{"compound": "manganese molybdenum nitride (MnMoN2)", "space_group": "#57", "method": "DFT (r2SCAN)", "gain of a non-collinear order over the lowest collinear one [meV per magnetic atom]": 0.0, "gain of a non-collinear order with the crystal held [meV per magnetic atom]": 0.0, "gain of a non-coplanar order over the lowest flat or collinear one [meV per magnetic atom]": 0.0, "gain of the lowest order found, collinear or not, over the try's own [meV per magnetic atom]": 0.0, "net moment per magnetic atom with spins free to turn [μB]": 0.00, "magnetisation with spins free to turn [T]": 0.00}